Simulation summary

Task: estimate the r²SCAN+rVV10//rev-vdW-DF2 result for Al(C2H5)2(acac) adsorbed on Al/Sc-terminated Al3Sc(111) (acac: acetylacetonate) (remark: the same calculation in rev-vdW-DF2 missed its lab check on binding energies).
Answer: Gibbs adsorption energy within the harmonic approximation at 200 °C and 10 Pa -0.03 eV, Gibbs adsorption energy within the harmonic approximation at 300 °C and 10 Pa 0.30 eV and Gibbs adsorption energy within the harmonic approximation at 400 °C and 10 Pa 0.63 eV

Task: estimate the transition-state theory on r²SCAN+rVV10 result for bis(ethylcyclopentadienyl)ruthenium adsorbed on a full inhibitor layer of ethanol (bound by EtOH → C2H5O* + ½ H2; 5.7 per nm²), less one molecule per cell, on clean (0001) surface of ruthenium (surface cell area 1.57 nm², p = 10 Pa) (remark: not checked against measurements; with estimated vibrations).
Answer: log10 of the equilibrium fractional coverage by the intact molecule at 250 °C, ignoring reactions -8.4

Q: What does DFT-HSE06 give for GaN (wurtzite, P6_3mc) (σ = 0) (remark: this method missed its lab check)?
A: The calculated E_g is 3.23 eV.

Task: estimate the HSE06 on r²SCAN+rVV10 geometries result for HfO2 (Pca2₁) (coherent (nucleation-free) switching through Pbcm, oxygen shifting across the cation planes, (011) film, 0% biaxial strain) (remark: not checked against measurements).
Answer: energy barrier for polarization reversal 201.8 meV per formula unit

Q: What does r²SCAN+rVV10 give for Mo/1H-WSe2 free-standing monolayer with two adjacent top-face Se monovacancies (one Mo atom) (in its adsorbed configuration, reached from the upper face)?
A: The Mo Bader charge is 0.36 e, the local magnetic moment on the Mo atom from Hirshfeld partitioning is 0.00 μB, the total magnetization is 0 μB, the shortest molybdenum–tungsten distance is 2.38 Å and the shortest molybdenum–selenium distance is 2.59 Å.

Task: estimate the PBEsol on r²SCAN+rVV10 geometries result for substitutional Ta_Hf defect at the (010) 180° domain wall of Pca2_1 Hf0.5Zr0.5O2 (Pbca-type DW (tetragonal-mode reversal, no polar-layer shift), alternating (001) cation planes, charge state +1, defect site (0, 0, 0) of the nonpolar parent, 53 Å² of DW per defect, DW migration with O crossing the cation plane) (remark: not checked against measurements; uncorrected for its images' field, which can attract the wall).
Answer: E_a for the wall step through the defect, easier direction 0.826 eV, harder-direction activation barrier for a domain-wall step across the defect 0.834 eV, overall DW propagation barrier across the defect site (easier direction) 0.861 eV and overall barrier to wall passage through the defect, higher-barrier direction 0.862 eV

Q: What does scalar-relativistic LDA give for an isolated neutral Rb–Au atom pair (most stable electronic state found, E = 0 for the dissociated atoms) (remark: not checked against measurements)?
A: The energy relative to the separated atoms at R = 0.8 Å is 640.9 eV, the energy relative to the separated atoms at R = 0.9 Å is 391.5 eV, the energy relative to the separated atoms at R = 1 Å is 242.2 eV, the energy relative to the separated atoms at R = 1.1 Å is 152.3 eV, the energy relative to the separated atoms at R = 1.2 Å is 97.16 eV and the energy relative to the separated atoms at R = 1.3 Å is 62.42 eV.

Task: estimate the PBE0-D3(BJ)//ωB97X-D3(BJ) result for the gas-phase dissociative ionization e⁻ + AlMe(nBu) → Al(nBu)⁺ + CH3 + 2 e⁻ (remark: not checked against measurements).
Answer: 0 K thermochemical limit for the reaction 9.03 eV